First-principles data

Formula, Space group, System, Functional, Work function [eV]
Fe-Pd compound Fe3Pd, #225, (210) surface, DFT (r2SCAN), 4.2
manganese ruthenium silicide Mn3Ru2Si3, #193, (11-22) surface, DFT (r2SCAN), 4.7
zirconium silicide Zr3Si, #86, (111) surface, r2SCAN+rVV10, 3.6
Nb4ZnSi, P4/mcc, (001) surface, DFT (r2SCAN), 4.5
lanthanum titanium tantalum carbide LaTi7Ta8C16, #2, (301) surface, DFT (PBEsol), 3.5
Mg-Ga-Al compound MgGaAl, #62, (001) surface, DFT (r2SCAN), 3.9
Ca3Pt2Ga2, Pbcm, (210) surface, DFT (r2SCAN), 3.0
BaIn2, Imma, (112) surface, DFT (r2SCAN), 3.2
Mg4NiRh3, R-3m, "(01-15) surface, no spin", DFT (r2SCAN), 4.1
Ba-Pt compound BaPt, #194, (11-24) surface, DFT (r2SCAN), 2.4
marcasite-type RuP2, Pnnm, (101) surface, DFT (r2SCAN), 5.0
Pr-Pd-Ag compound Pr2Pd2Ag, #127, (100) surface, DFT (r2SCAN), 3.6
Zr5Sn3O, P63/mcm, (0001) surface, DFT (PBEsol), 3.4
ZrNbC2, R-3m, (10-14) surface, DFT (r2SCAN), 3.5
ordered Hf0.5Zr0.5Ru, #225, (331) surface, DFT (r2SCAN), 3.8
anti-ThCr2Si2-type BiCe2O2, -, (101) surface, r2SCAN+rVV10, 3.4
La-Pd-Au compound LaPd2Au, #51, (112) surface, DFT (r2SCAN), 3.6
titanium tin nitride Ti3SnN2, #194, (0001) surface, DFT (r2SCAN), 4.9
neodymium indium telluride Nd2InTe, #166, (10-14) surface, r2SCAN+rVV10, 3.7
tungsten boride WB4, #194, (20-21) surface, DFT (r2SCAN), 5.2
Tb-Ni-Al compound TbNi2Al, #194, "(10-12) surface, spin-paired calculation", DFT (r2SCAN), 3.7
bismuth indium telluride BiIn2Te3, #71, (010) surface, r2SCAN+rVV10, 4.3
manganese iridium silicide MnIrSi, #62, (201) surface, DFT (r2SCAN), 4.5
zirconium tantalum germanide Zr2TaGe2, #127, (221) surface, DFT (r2SCAN), 4.0
Sc5AsS4, Immm, (105) surface, DFT (r2SCAN), 2.9
scandium zirconium silicide Sc3Zr2Si3, #193, (0001) surface, DFT (r2SCAN), 3.1
Nb-Cu compound Nb5Cu, #65, (113) surface, DFT (r2SCAN), 4.5
NiGaSn, F-43m, "(100) surface, no spin", DFT (r2SCAN), 4.3
scandium bismuth telluride Sc2BiTe, #57, (010) surface, DFT (r2SCAN), 4.1
Zr-Zn-Ga compound Zr2Zn3Ga3, #47, (112) surface, DFT (r2SCAN), 4.3
perovskite MoCaO3, -, (100) surface, DFT (PBEsol), 3.4
hafnium zirconium nitride HfZr2N3, #164, (10-11) surface, r2SCAN+rVV10, 3.1